Crystal	Theory	Shortest bond from adsorbate C to surface Pt [Å]	Longest C-H bond length within the adsorbate [Å]	Longest C-C bond length within the adsorbate [Å]
CH₂CCH₂ adsorbate on Pt(111)	rev-vdW-DF2	2.01	1.10	1.46